Calculated properties

zinc-blende boron nitride, V_N-C_N complex, charge -1, spin 1/2, about Cs symmetry, nucleus: N with 4 B at 1.53 to 1.58 Å, 4.01 Å from the atom with the most spin, mean of 2 alike by HSE06 → principal ¹⁴N hyperfine value (smallest in size) 8.55 MHz, principal ¹⁴N hyperfine value (middle in size) 8.65 MHz, principal ¹⁴N hyperfine value (largest in size) 11.7 MHz, core-polarization part of the isotropic ¹⁴N hyperfine coupling -0.58 MHz
gallium nitride (GaN), Os_Ga defect, charge +3, spin 1, about C3v symmetry, nucleus: N with 1 Os at 1.86 Å and 3 Ga at 2.07 to 2.09 Å, 1.86 Å from the atom with the most spin, mean of 3 alike by HSE06 → principal ¹⁴N hyperfine value (smallest in size) 1.96 MHz, principal ¹⁴N hyperfine value (middle in size) 3.24 MHz, principal ¹⁴N hyperfine value (largest in size) -3.94 MHz, core-polarization part of the isotropic ¹⁴N hyperfine coupling -3.05 MHz